Simulation summary

When Zn3CdSe4 [Amm2] is calculated with B1WC (remark: doubtful: it includes the strain energy of another functional's geometry), the excess enthalpy over a mechanical mixture of P42/mnm ZnSe and P42/mnm CdSe is 14.29 meV/atom.